r²SCAN run on Ba4Pt3Cu (space group Pmm2) finished: avg. Bader vol. (Ba) = 28.7 Å3, avg. Bader vol. (Pt) = 33.5 Å3, avg. Bader vol. (Cu) = 26.4 Å3